Q: What does LDA give for In4PAsSb2 (P3m1)?
A: The calculated band gap is 0.0 eV.

Q: What does r2SCAN give for Cl4F2K3Sc (I4/mmm, no. 139)?
A: The formation energy is -2.6 eV per atom.